First-principles data

Formula	Case	Functional	TS bond length of the new Nb-O bond [Å]	TS bond length of the new H-O bond [Å]	TS bond length of the new H-F bond [Å]	Transition-state O-H bond length, shorter of the two bonds broken [Å]	Interatomic O-H distance at the TS for the longer of two bonds that break [Å]	TS bond length of the scissile Nb-F bond [Å]
low-cristobalite SiO2(101) carrying 4.9 single (Q³) SiOH groups per 100 Å²	reaction O-NbF4* + H2O → O-NbF3(OH)* + HF (co-reactant's ligand exchange; following O-H* + NbF5 → O-NbF4* + HF; the grafted Nb is bonded to one O and one OH of the surface), calculated in a cell of 1.63 square nanometers	r²SCAN+rVV10	1.99	0.98	1.08	1.27	2.15	2.19